DFT results

[r2SCAN + SOC] orthorhombic Zr₈Co₂IrCu [C222]: magnetic anisotropy constant = 0.015 MJ/m³, magnetic anisotropy energy = 0.011 meV per magnetic atom
[r2SCAN + SOC] hexagonal Fe₃Ge₂ [P6̄m2]: magnetic anisotropy constant = -0.21 MJ/m³, magnetic anisotropy energy = -0.031 meV per magnetic atom
[r2SCAN + SOC] rhombohedral Ca₃BiRu₄O₁₄ [R3̄m]: magnetic anisotropy constant = -4.16 MJ/m³, magnetic anisotropy energy = -1.7 meV per magnetic atom
[r2SCAN + SOC] tetragonal ScZr₂Mn [I4/mmm]: magnetic anisotropy constant = 0.72 MJ/m³, magnetic anisotropy energy = 0.38 meV per magnetic atom
[r2SCAN + SOC] tetragonal Ti₄NbNi [P4/mmm]: magnetic anisotropy constant = -0.0052 MJ/m³, magnetic anisotropy energy = -0.0031 meV per magnetic atom
[r2SCAN + SOC] hexagonal Nb₂VFe₃ [P6₃/mmc]: magnetic anisotropy constant = -0.037 MJ/m³, magnetic anisotropy energy = -0.0064 meV per magnetic atom
[r2SCAN + SOC] orthorhombic WCoNi₂ [Cmcm]: magnetic anisotropy constant = 0.87 MJ/m³, magnetic anisotropy energy = 0.25 meV per magnetic atom
[r2SCAN + SOC] ScCo4P2 [P42/mnm]: magnetic anisotropy constant = -0.41 MJ/m³, magnetic anisotropy energy = -0.054 meV per magnetic atom
[r2SCAN + SOC] LuFeC2 [Amm2]: magnetic anisotropy constant = 0.68 MJ/m³, magnetic anisotropy field = 3.9 T
[r2SCAN + SOC] tetragonal MnPd₂Au [P4/mmm]: magnetic anisotropy constant = 0.19 MJ/m³, magnetic anisotropy energy = 0.073 meV per magnetic atom, magnetic anisotropy field = 0.55 T, magnetic hardness parameter = 0.57, bound on the energy product = 145 kJ/m³
[r2SCAN + SOC] orthorhombic RuOF₂ [Pca2₁]: magnetic anisotropy constant = 1.56 MJ/m³, magnetic anisotropy energy = 0.44 meV per magnetic atom
[r2SCAN + SOC] Pd [R-3m]: magnetic anisotropy constant = -2.29 MJ/m³, magnetic anisotropy energy = -0.21 meV per magnetic atom
[r2SCAN + SOC] tetragonal FeAgZn₂ [P4/mmm]: magnetic anisotropy constant = -0.078 MJ/m³, magnetic anisotropy energy = -0.027 meV per magnetic atom
[r2SCAN + SOC] tetragonal Co₄Ni₅ [I4/m]: magnetic anisotropy constant = -0.076 MJ/m³, magnetic anisotropy energy = -0.0051 meV per magnetic atom
[r2SCAN + SOC] hexagonal Zr₂TiAl₃ [P6₃/mmc]: magnetic anisotropy constant = 0.049 MJ/m³, magnetic anisotropy energy = 0.034 meV per magnetic atom
[r2SCAN + SOC] Hf3Mn2Zn [P4/mmm]: magnetic anisotropy constant = -11.2 MJ/m³, magnetic anisotropy energy = -3.7 meV per magnetic atom
[r2SCAN + SOC] Cu2MnSe4 [Imma]: magnetic anisotropy constant = 0.050 MJ/m³, magnetic anisotropy energy = 0.043 meV per magnetic atom, magnetic anisotropy field = 0.54 T, magnetic hardness parameter = 1.07, bound on the energy product = 11 kJ/m³
[r2SCAN + SOC] orthorhombic ZrFe₂GeC [Cmcm]: magnetic anisotropy constant = 0.36 MJ/m³, magnetic anisotropy energy = 0.074 meV per magnetic atom
[r2SCAN + SOC] tetragonal MnCu₄ [I4/m]: magnetic anisotropy constant = 0.054 MJ/m³, magnetic anisotropy energy = 0.020 meV per magnetic atom, magnetic anisotropy field = 0.17 T, magnetic hardness parameter = 0.34, bound on the energy product = 84 kJ/m³
[r2SCAN + SOC] tetragonal Zr₆CoZn [I4/mmm]: magnetic anisotropy constant = -0.041 MJ/m³, magnetic anisotropy energy = -0.042 meV per magnetic atom
[r2SCAN + SOC] monoclinic YCrBr₆ [C2]: magnetic anisotropy constant = 0.0081 MJ/m³
[r2SCAN + SOC] FePd6Au2 [C2/m]: magnetic anisotropy constant = 0.13 MJ/m³, magnetic anisotropy energy = 0.11 meV per magnetic atom
[r2SCAN + SOC] tetragonal ScFeNiP₂ [I4̄m2]: magnetic anisotropy constant = 0.18 MJ/m³, magnetic anisotropy energy = 0.075 meV per magnetic atom, magnetic anisotropy field = 1.6 T, magnetic hardness parameter = 1.65, bound on the energy product = 17 kJ/m³
[r2SCAN + SOC] trigonal Ti₇Ga₂ [P3̄m1]: magnetic anisotropy constant = 0.0089 MJ/m³, magnetic anisotropy energy = 0.0014 meV per magnetic atom
[r2SCAN + SOC] monoclinic Bi₂FeGaO₆ [Cm]: magnetic anisotropy constant = 0.039 MJ/m³, magnetic anisotropy energy = 0.032 meV per magnetic atom
[r2SCAN + SOC] PbTcI6 [C2/m]: magnetic anisotropy constant = 1.51 MJ/m³, magnetic anisotropy energy = 3.4 meV per magnetic atom
[r2SCAN + SOC] Fe2Ir9Zn [P4/mmm]: magnetic anisotropy constant = 4.96 MJ/m³, magnetic anisotropy energy = 2.6 meV per magnetic atom
[r2SCAN + SOC] tetragonal MgFeRh₂C [P4/mmm]: magnetic anisotropy constant = 0.88 MJ/m³, magnetic anisotropy energy = 0.35 meV per magnetic atom
[r2SCAN + SOC] tetragonal Ti₂Fe₃ [I4/mmm]: magnetic anisotropy constant = 0.27 MJ/m³, magnetic anisotropy energy = 0.036 meV per magnetic atom, magnetic anisotropy field = 1.0 T, magnetic hardness parameter = 0.86, bound on the energy product = 90 kJ/m³
[r2SCAN + SOC] Ni3Rh7 [C2/m]: magnetic anisotropy constant = 0.45 MJ/m³, magnetic anisotropy energy = 0.036 meV per magnetic atom, magnetic anisotropy field = 1.9 T, magnetic hardness parameter = 1.25, bound on the energy product = 71 kJ/m³
[r2SCAN + SOC] SrCoGa2 [Cmcm]: magnetic anisotropy constant = 0.15 MJ/m³, magnetic anisotropy energy = 0.075 meV per magnetic atom
[r2SCAN + SOC] ScCoSb [P-62m]: magnetic anisotropy constant = -0.35 MJ/m³, magnetic anisotropy energy = -0.12 meV per magnetic atom